crystal & space group & theory & elastic constant (C11) [GPa] & elastic constant (C12) [GPa] & elastic constant (C13) [GPa] & elastic constant (C22) [GPa] & elastic constant (C23) [GPa] & elastic constant (C33) [GPa] \\
\hline
BaAgInSe$_3$ & P2$_1$/m & r²SCAN+rVV10 & 47.6 & 27.6 & 34.1 & 81.0 & 37.6 & 87.5 \\